DFT results

Formula & System & Functional & Wiberg index of the scissile Zr–O bond to the leaving group & IAO charge on the central Zr atom [e] & Intrinsic atomic orbital (IAO) charge of the departing oxygen [e] \\
\hline
fourth intermediate in the aqueous cleavage of the Zr-O bond of Zr(OH)3-OZr(OH)3 (a cluster model of ZrO2) by H3PO4 & no further explicit waters, etchant at 1 mol/L, a path on which the metal first binds the new group; at this point: with the bond whole and a new group other than water on the metal & ωB97M-V/SMD//B3LYP-D4 & 0.53 & 1.82 & -0.80 \\